When W5Ge4Si6 (I4mm) is calculated with HSE06, the formation energy from the elements is -0.18 eV atom⁻¹.